DFT results

Within LAK on r2SCAN geometries, an In atom (with a share of the trapped electrons; neighbours O at 2.09, 2.27 and 2.37 Å; nearest metal Zn at 2.74 Å; 2.63 Å from the defect) at interstitial H (charge -1; as a hydroxyl; nearest metals Zn at 2.5 Å, Zn at 2.5 Å, In at 2.6 Å, In at 2.9 Å and In at 3.0 Å) in amorphous In-Ga-Zn oxide (In:Ga:Zn = 4:2:3) (remark: such values missed their lab check, which had only other elements; a learned potential made the glass; it may ionize in a larger cell; metals trap two of the electrons, and in HSE06 such forms are almost never as stable as charge +1) is found to have a ¹¹⁵In nuclear quadrupole coupling constant (C_Q) of -429 MHz and a quadrupolar asymmetry of 0.35.

the reaction NbF5(g) + 13/4 SiH2Cl2(g) → NbSi2(s) + 5/4 SiF4(g) + 13/2 HCl(g), per NbF5 consumed was studied in r2SCAN+rVV10//rev-vdW-DF2 (remark: this method missed its lab check, putting depositions too far uphill), where its ZPE-uncorrected reaction energy (electronic energies only) equals 1.43 eV, its reaction free energy at 200 °C with each gas at 1 bar equals -0.42 eV, its reaction free energy at 300 °C with each gas at 1 bar equals -0.78 eV and its reaction free energy at 400 °C with each gas at 1 bar equals -1.15 eV.

the gas-phase reaction V(iBu)4 → VH(iBu)3 + Me2C=CH2 was studied in PBE0-D3(BJ) (remark: not checked against measurements), where its ΔH_rxn at 298 K equals 115.8 kJ mol⁻¹ and its entropy of reaction at 298 K and 1 bar equals 172 J/(mol K).

Within r2SCAN on r2SCAN+rVV10 geometries, a surface Ru atom (bonded to O and 9 Ru, and to 2 C of the adsorbate; 0.9 Å below the adsorbate-free surface's top heavy atom) beside the adsorbed product of the step Ru(dmbd)(CO)3 → Ru(dmbd)(CO)2* + CO* (dmbd = 2,3-dimethylbutadiene) on Ru(0001) surface with a 1/4 ML p(2×2) oxygen adlayer in hcp hollow sites (0.99 nm⁻² coverage) (remark: the product may have lower forms) is found to have a Ru Bader charge (ground state) of 0.39 e and a Ru Bader charge (core-hole state, incl. hole charge) of 0.06 e.

Within r²SCAN, the V_Os defect in cubic OsSi [Pm-3m] is found to have an Ω_rel (supercell size: 108 sites) of -5.4 Å^3.

CF4 precursor or reactant on a fluorinated monoclinic ZrO2(-111) surface with 18.0 fluorine atoms per nm² (adsorbed without dissociation, 0.75/nm²) was studied in ωB97M-V//r2SCAN+rVV10 (remark: not checked against measurements; the surface is metastable, as it has a lower form), where its adsorbate binding energy Eb (more negative = stronger binding) equals -0.29 eV.

vacancy-compensated antipolar Pbca-ZrO2 (6.25 cation% Ga, 6.25 cation% Sc, 3.12% of O sites vacant) (σ = 0, single SQS configuration, Zr28Ga2Sc2O62) was studied in r2SCAN+rVV10, where its mean qB(Ga) equals 2.01 e, its mean qB(Zr) equals 2.68 e, its mean qB(Sc) equals 2.12 e and its mean qB(O) equals -1.34 e.

H⁺ fragment ion production via e⁻ + InH2Br → InHBr + H⁺ + 2e⁻ in the gas phase was studied in PBE0-D3(BJ)//ωB97X-D3(BJ) (remark: not checked against measurements), where its 0 K thermochemical threshold energy equals 16.40 eV.

the nitrogen-on-oxygen substitutional defect in amorphous indium-gallium-zinc oxide (In:Ga:Zn molar ratio of 3:2:1) (O site originally coordinated by Ga (1.82 Å), Zn (1.88 Å) and In (2.14 Å)) was studied in DD-PBE0 (remark: a learned potential made the glass; not checked against measurements, and a related check on crystals missed; one site in one model), where its (−/+) thermodynamic transition level below the conduction band edge equals 0.33 eV and its (−/+) thermodynamic transition level above the valence band edge equals 2.95 eV.

An O atom (bonded to 1 In and 2 Zn; 3.38 Å from the defect) at interstitial H (charge -1; as a hydroxyl; nearest metals Zn at 2.4 Å, In at 2.7 Å, Ga at 3.0 Å, Zn at 3.4 Å and Zn at 4.0 Å) in a-InGaZnO4 (low density, 4.75 g/cc) was studied in LAK on r2SCAN geometries (remark: such values missed their lab check; a learned potential made the glass; metals trap two of the electrons, and in HSE06 such forms are almost never as stable as charge +1; includes a lasting rearrangement of the glass), where its ¹⁷O quadrupolar coupling constant C_Q equals 4.48 MHz.

Within RPBE//rev-vdW-DF2, Ni2Zn11 [I-43m] (remark: not checked against measurements) is found to have a ΔHf(298 K), harmonic approximation of -0.139 eV per atom.

the third transition state in the aqueous cleavage of the Si-O bond of Si(OSiH3)2F-OSiH3 (a cluster model of SiO2) by water (helped by H2PO4⁻) (3 further explicit waters, etchant at 1 mol/L, associative path; at this point: H transfer) was studied in B3LYP-D4/C-PCM, where its interatomic distance r(Si-O) for the bond to the departing group equals 1.892 Å and its imaginary frequency (absolute value) equals 367 cm-1.

an unsupported (100) slab of rutile TiO2 (space group P42/mnm) containing 6 cation layers (2×2 slab, coverage of 8 H2O per 54 Å² on each face) was studied in r2SCAN+rVV10 (remark: not checked against measurements), where its average bond length in cation layer 1 from the surface (averaged over both surfaces) equals 1.940 Å, its average bond length in cation layer 2 from the surface (averaged over both surfaces) equals 1.947 Å and its average bond length in cation layer 3 from the surface (averaged over both surfaces) equals 1.952 Å.

Within ωB97M-V/C-PCM//B3LYP-D4, rupture of the Mo–O linkage of MoO2(OH)-OMoO2OH (a molecular model of MoO3) in water on attack by HO2⁻ (whose O–O linkage stays intact) (3 extra explicit H2O, [etchant] = 1 M, incoming ligand coordinates to the metal first) (remark: this method missed its lab check; the change with temperature is unreliable; the vibrations don't confirm a saddle; the metal has fewer neighbors than in many solids, so may react far more easily than its film; the metal may hold too few waters; ωB97M-V's barriers on metals are below measured ones; forms with a further bridge, which can be much lower, were left out) is found to have a log10 of the Eyring rate constant per bond (s⁻¹) at 80 °C and 1 M etchant of 6.5.

polar orthorhombic (Pca21) HfO2 with Al on 6.25% of the cation sites and compensating vacancies on 1.56% of the O sites ((001) epitaxial film, +2% biaxial strain, alloy modeled by one Hf30Al2O63 SQS, polarization reversal of 32 formula units along the lowest path found without constraints) was studied in r2SCAN+rVV10 (remark: not checked against measurements; the path passes a structure below both polar states; its saddle is one of uniform reversal), where its barrier height for polarization switching equals 32.9 meV per formula unit.

the loss of CH3* from Al(CH3)* to leave Al* on the Ni(111) facet was studied in harmonic transition-state theory on optB88-vdW//rev-vdW-DF2 (remark: the same calculation in rev-vdW-DF2 missed its lab check on barriers), where its decadic logarithm of the forward rate coefficient in s⁻¹ at 200 °C equals -1.2, its decadic logarithm of the forward rate coefficient in s⁻¹ at 300 °C equals 1.1, its decadic logarithm of the forward rate coefficient in s⁻¹ at 400 °C equals 2.7 and its log10 of the reverse rate constant in s⁻¹ at 300 °C, per site at unit coverages equals 8.0.